rev-vdW-DF2 run on reaction MoH2Cp2* → MoHCp2* + H* on Si-terminated tetragonal MoSi2(112) precovered with 4.8 I per nm², 1.65 nm² of surface per periodic cell (remark: the surface itself rearranges; the layer rearranges into a higher form than its reference, and a lower one may exist) finished: Mo-H separation at the saddle point for the dissociating bond = 2.23 Å, magnitude of the imaginary vibrational wavenumber at the saddle point, slab kept rigid = 726 cm^-1, transition-state net Bader charge of the adsorbate = 0.27 e, ΔE_ZPE‡ for the forward reaction = -0.10 eV